DFT results

Formula	System	Method	Remark	Result
gaseous TaO(NH2)3	name: triamidooxotantalum	CCSD(T)//ωB97X-D3(BJ)	not checked against measurements; the ion is at best metastable	vertical detachment energy of the anion 0.74 eV
gaseous OsCp	name: (cyclopentadienyl)osmium	r2SCAN-D4//ωB97X-D3(BJ)	not checked against measurements; a ground state's spin is unsure	vertical detachment energy of the anion 0.85 eV
gaseous 2-C4F8	name: (E)-octafluoro-2-butene	B2GP-PLYP-D3(BJ)//ωB97X-D3(BJ)	not checked against measurements; the ion is twisted about the double bond	vertical detachment energy of the anion 2.51 eV
gaseous MoMeF5	name: pentafluoro(methyl)molybdenum	CCSD(T)//ωB97X-D3(BJ)	not checked against measurements; a large triples correction	vertical detachment energy of the anion 4.14 eV
gaseous ZrI2	name: zirconium diiodide	r2SCAN-D4//ωB97X-D3(BJ)	not checked against measurements; a ground state's spin is unsure; probably a little low, as the bonds to iodine come out too short	vertical detachment energy of the anion 1.49 eV
gaseous MoO2ClBr	name: bromochlorodioxomolybdenum	ωB97M-V//ωB97X-D3(BJ)	not checked against measurements; unsure, as CCSD(T) disagrees	vertical detachment energy of the anion 3.33 eV
gaseous Co(NMe2)	name: (dimethylamido)cobalt	CCSD(T)//ωB97X-D3(BJ)	not checked against measurements	vertical detachment energy of the anion 1.31 eV
gaseous Y(EtCp)	name: (ethylcyclopentadienyl)yttrium	PBE0-D3(BJ)//ωB97X-D3(BJ)	not checked against measurements	vertical detachment energy of the anion 0.58 eV
gaseous Ru(acac)	name: (acetylacetonato)ruthenium	PBE0-D3(BJ)//ωB97X-D3(BJ)	not checked against measurements; not a one-electron transition, so may not be a spectrum's first strong band	vertical detachment energy of the anion 0.90 eV
gaseous WF4	name: tungsten tetrafluoride	ωB97M-V//ωB97X-D3(BJ)	not checked against measurements; spin-contaminated	vertical detachment energy of the anion 2.45 eV
gaseous ScH	name: scandium monohydride	B2GP-PLYP-D3(BJ)//ωB97X-D3(BJ)	not checked against measurements	vertical detachment energy of the anion 0.78 eV
gaseous FeH2(CO)4	name: tetracarbonyldihydridoiron	ωB97M-V//ωB97X-D3(BJ)	not checked against measurements; the double hybrid and the other functionals disagree	vertical detachment energy of the rearranged anion 2.66 eV
gaseous Ni(NH2)	name: amidonickel	CCSD(T)//ωB97X-D3(BJ)	not checked against measurements; a ground state's spin is unsure; an electronic state is unsure; spin-contaminated	vertical detachment energy of the anion 0.97 eV
gaseous IrCl2Br2	name: dibromodichloroiridium	r2SCAN-D4//ωB97X-D3(BJ)	not checked against measurements	vertical detachment energy of the anion 4.14 eV
gaseous SnMe3I	name: iodotrimethyltin	PBE0-D3(BJ)//ωB97X-D3(BJ)	not checked against measurements; probably a little low, as the bonds to iodine come out too short	vertical detachment energy of the anion 1.86 eV
gaseous PtOBr2	name: dibromooxoplatinum	ωB97M-V//ωB97X-D3(BJ)	not checked against measurements	vertical detachment energy of the anion 4.14 eV
gaseous RhMeCl2	name: dichloro(methyl)rhodium	PBE0-D3(BJ)//ωB97X-D3(BJ)	not checked against measurements	vertical detachment energy of the anion 3.32 eV
gaseous SiHF2Cl	name: chlorodifluorosilane	CCSD(T)//ωB97X-D3(BJ)	not checked against measurements; the ion is at best metastable	vertical detachment energy of the anion 2.34 eV
gaseous Ni(CO)3(NCMe)	name: (acetonitrile)tricarbonylnickel	PBE0-D3(BJ)//ωB97X-D3(BJ)	not checked against measurements	vertical detachment energy (VDE) of the anion as a loosely bound fragment complex 1.74 eV
gaseous MoH2Cl4	name: tetrachlorodihydridomolybdenum	CCSD(T)//ωB97X-D3(BJ)	not checked against measurements	vertical detachment energy of the rearranged anion 3.23 eV
gaseous As(NMe2)	name: (dimethylamido)arsenic	B2GP-PLYP-D3(BJ)//ωB97X-D3(BJ)	not checked against measurements	vertical detachment energy of the anion 0.79 eV
gaseous IrCl(NH2)	name: amidochloroiridium	ωB97M-V//ωB97X-D3(BJ)	not checked against measurements	vertical detachment energy of the anion 2.43 eV
gaseous Mo(NtBu)(NH2)2	name: diamido(tert-butylimido)molybdenum	B2GP-PLYP-D3(BJ)//ωB97X-D3(BJ)	not checked against measurements; spin-contaminated	vertical detachment energy of the anion 0.92 eV
gaseous ZnCl(dmp)	name: chloro(3-dimethylaminopropyl)zinc	B2GP-PLYP-D3(BJ)//ωB97X-D3(BJ)	not checked against measurements; the ion is at best metastable	vertical detachment energy of the anion 0.80 eV
gaseous SOCl	name: chlorooxosulfur	CCSD(T)//ωB97X-D3(BJ)	not checked against measurements; a ground state's spin is unsure	vertical detachment energy of the anion 4.17 eV
gaseous ZrMeF	name: fluoro(methyl)zirconium	r2SCAN-D4//ωB97X-D3(BJ)	not checked against measurements	vertical detachment energy of the anion 0.76 eV
gaseous RhF2(NH2)	name: amidodifluororhodium	r2SCAN-D4//ωB97X-D3(BJ)	not checked against measurements	vertical detachment energy of the anion 2.76 eV
gaseous GaO(OH)	name: hydroxooxogallium	B2GP-PLYP-D3(BJ)//ωB97X-D3(BJ)	not checked against measurements; spin-contaminated	vertical detachment energy of the anion 2.82 eV
gaseous TaH	name: tantalum monohydride	PBE0-D3(BJ)//ωB97X-D3(BJ)	not checked against measurements	vertical detachment energy of the anion 0.96 eV
gaseous Co(CO)(NO)(OH2)	name: aqua(carbonyl)(nitrosyl)cobalt	B2GP-PLYP-D3(BJ)//ωB97X-D3(BJ)	not checked against measurements; an electronic state is unsure; not a one-electron transition, so may not be a spectrum's first strong band	vertical detachment energy (VDE) of the anion as a loosely bound fragment complex 2.05 eV
gaseous PMe2(NCO)	name: (isocyanato)dimethylphosphine	PBE0-D3(BJ)//ωB97X-D3(BJ)	not checked against measurements; the ion is at best metastable	vertical detachment energy (VDE) of the anion as a loosely bound fragment complex 3.61 eV
gaseous Ni(PMe3)	name: (trimethylphosphine)nickel	CCSD(T)//ωB97X-D3(BJ)	not checked against measurements	vertical detachment energy (VDE) of the anion as a loosely bound fragment complex 1.40 eV